Calculations on a Sb substitutional on As in Sc3AsS2 [P-3m1, trigonal] (substitution level 1/4) with r2SCAN+SOC yield a substitution energy of 1.57 eV.
With GGA-PBEsol, we obtain for a N substitutional on O in LaTiO3 (lanthanum titanium trioxide) [R-3c, rhombohedral] (substitution level 1/18) a substitution energy of 2.12 eV.
Calculations on a Ge substitutional on Bi in BiCuAu5 [P4/mmm, tetragonal] (substitution level 1/4) with r2SCAN+SOC yield a substitution energy of 0.54 eV.
With DFT-LDA, we obtain for a Te substitutional on Se (4-fold site) in La2Se3 (dilanthanum triselenide) [P21/m, monoclinic] (substitution level 1/24) (remark: doubtful: it includes the strain energy of another functional's geometry) a substitution energy of 0.87 eV.